{"compound": "Sc5MgCu4", "space_group": "P4/mmm", "method": "r2SCAN", "450 nm reflectance [%]": 32, "550 nm reflectance [%]": 49, "633 nm reflectance [%]": 53, "650 nm reflectance [%]": 54}
{"compound": "RuO3", "space_group": "P6322", "method": "r2SCAN", "450 nm reflectance [%]": 56, "550 nm reflectance [%]": 48, "633 nm reflectance [%]": 56, "650 nm reflectance [%]": 58}
{"compound": "BaPt2Ge", "space_group": "Pmmn", "method": "r2SCAN", "450 nm reflectance [%]": 39, "550 nm reflectance [%]": 53, "633 nm reflectance [%]": 57, "650 nm reflectance [%]": 57}
{"compound": "Sr3Au2Ga9", "space_group": "Immm", "method": "r2SCAN", "450 nm reflectance [%]": 63, "550 nm reflectance [%]": 63, "633 nm reflectance [%]": 61, "650 nm reflectance [%]": 62}
{"compound": "ScZrGa3", "space_group": "Cmcm", "method": "r2SCAN", "450 nm reflectance [%]": 49, "550 nm reflectance [%]": 49, "633 nm reflectance [%]": 49, "650 nm reflectance [%]": 50}
{"compound": "YScCuIn", "space_group": "F-43m", "method": "r2SCAN", "450 nm reflectance [%]": 40, "550 nm reflectance [%]": 40, "633 nm reflectance [%]": 48, "650 nm reflectance [%]": 50}
{"compound": "BaPdAuSn2", "space_group": "P4/nmm", "method": "r2SCAN", "450 nm reflectance [%]": 44, "550 nm reflectance [%]": 64, "633 nm reflectance [%]": 66, "650 nm reflectance [%]": 65}
{"compound": "LaFeCoP2", "space_group": "I-4m2", "method": "r2SCAN", "450 nm reflectance [%]": 45, "550 nm reflectance [%]": 51, "633 nm reflectance [%]": 50, "650 nm reflectance [%]": 51}
{"compound": "ordered Y2AgGa0.5Al0.5", "space_group": "R-3m", "method": "r2SCAN", "450 nm reflectance [%]": 48, "550 nm reflectance [%]": 46, "633 nm reflectance [%]": 52, "650 nm reflectance [%]": 53}
{"compound": "ScTeSe4", "space_group": "C2/m", "method": "r2SCAN+rVV10", "450 nm reflectance [%]": 41, "550 nm reflectance [%]": 37, "633 nm reflectance [%]": 35, "650 nm reflectance [%]": 33}
{"compound": "InTiTe2", "space_group": "P-3m1", "method": "r2SCAN+rVV10", "450 nm reflectance [%]": 42, "550 nm reflectance [%]": 36, "633 nm reflectance [%]": 40, "650 nm reflectance [%]": 40}
{"compound": "SrLaAu3", "space_group": "Cmcm", "method": "r2SCAN", "450 nm reflectance [%]": 48, "550 nm reflectance [%]": 44, "633 nm reflectance [%]": 54, "650 nm reflectance [%]": 56}
{"compound": "Zr2ZnGa2", "space_group": "Fdd2", "method": "r2SCAN", "450 nm reflectance [%]": 45, "550 nm reflectance [%]": 47, "633 nm reflectance [%]": 49, "650 nm reflectance [%]": 50}
{"compound": "Sr3Mg2Cu4", "space_group": "C2/m", "method": "r2SCAN", "450 nm reflectance [%]": 61, "550 nm reflectance [%]": 70, "633 nm reflectance [%]": 72, "650 nm reflectance [%]": 72}
{"compound": "Y3NiPd2In3", "space_group": "P-62m", "method": "r2SCAN", "450 nm reflectance [%]": 48, "550 nm reflectance [%]": 54, "633 nm reflectance [%]": 48, "650 nm reflectance [%]": 47}
{"compound": "Y3IrZn3", "space_group": "C2/m", "method": "r2SCAN", "450 nm reflectance [%]": 46, "550 nm reflectance [%]": 52, "633 nm reflectance [%]": 55, "650 nm reflectance [%]": 55}
{"compound": "Sc2Mo4Si5", "space_group": "Ibam", "method": "r2SCAN", "450 nm reflectance [%]": 51, "550 nm reflectance [%]": 52, "633 nm reflectance [%]": 52, "650 nm reflectance [%]": 51}
{"compound": "Hf2Si", "space_group": "Pnma", "method": "r2SCAN", "450 nm reflectance [%]": 51, "550 nm reflectance [%]": 54, "633 nm reflectance [%]": 52, "650 nm reflectance [%]": 52}
{"compound": "MoGaAl4", "space_group": "P6322", "method": "r2SCAN", "450 nm reflectance [%]": 57, "550 nm reflectance [%]": 60, "633 nm reflectance [%]": 56, "650 nm reflectance [%]": 55}
{"compound": "Y4Pd5Pt", "space_group": "C2/m", "method": "r2SCAN", "450 nm reflectance [%]": 46, "550 nm reflectance [%]": 46, "633 nm reflectance [%]": 53, "650 nm reflectance [%]": 54}
{"compound": "Y5ON4", "space_group": "Immm", "method": "r2SCAN", "450 nm reflectance [%]": 19, "550 nm reflectance [%]": 9, "633 nm reflectance [%]": 2, "650 nm reflectance [%]": 2}
{"compound": "CaNi12B6", "space_group": "R-3m", "method": "r2SCAN", "450 nm reflectance [%]": 49, "550 nm reflectance [%]": 54, "633 nm reflectance [%]": 60, "650 nm reflectance [%]": 60}
{"compound": "Y6As2TeSe3", "space_group": "C2/m", "method": "r2SCAN+rVV10", "450 nm reflectance [%]": 20, "550 nm reflectance [%]": 11, "633 nm reflectance [%]": 21, "650 nm reflectance [%]": 28}
{"compound": "WPd2Pt", "space_group": "P4mm", "method": "r2SCAN", "450 nm reflectance [%]": 63, "550 nm reflectance [%]": 62, "633 nm reflectance [%]": 62, "650 nm reflectance [%]": 62}
{"compound": "Y6GeAs3S2", "space_group": "C2/m", "method": "r2SCAN", "450 nm reflectance [%]": 32, "550 nm reflectance [%]": 30, "633 nm reflectance [%]": 30, "650 nm reflectance [%]": 30}
{"compound": "Ti3CuAl2C", "space_group": "Fd-3m", "method": "r2SCAN", "450 nm reflectance [%]": 47, "550 nm reflectance [%]": 53, "633 nm reflectance [%]": 53, "650 nm reflectance [%]": 53}
{"compound": "Y3CSe2", "space_group": "Immm", "method": "r2SCAN", "450 nm reflectance [%]": 28, "550 nm reflectance [%]": 28, "633 nm reflectance [%]": 25, "650 nm reflectance [%]": 24}
{"compound": "Nb2ZnC", "space_group": "P63/mmc", "method": "r2SCAN", "450 nm reflectance [%]": 45, "550 nm reflectance [%]": 47, "633 nm reflectance [%]": 54, "650 nm reflectance [%]": 54}
{"compound": "ErZnAl", "space_group": "P63/mmc", "method": "r2SCAN", "450 nm reflectance [%]": 36, "550 nm reflectance [%]": 43, "633 nm reflectance [%]": 54, "650 nm reflectance [%]": 56}
{"compound": "Zn3Ga2Al3", "space_group": "Cmcm", "method": "r2SCAN", "450 nm reflectance [%]": 85, "550 nm reflectance [%]": 84, "633 nm reflectance [%]": 80, "650 nm reflectance [%]": 80}
{"compound": "SrRhAs2", "space_group": "Cmcm", "method": "r2SCAN", "450 nm reflectance [%]": 41, "550 nm reflectance [%]": 44, "633 nm reflectance [%]": 46, "650 nm reflectance [%]": 47}
{"compound": "Sr3Au4In4", "space_group": "Immm", "method": "r2SCAN", "450 nm reflectance [%]": 55, "550 nm reflectance [%]": 51, "633 nm reflectance [%]": 57, "650 nm reflectance [%]": 57}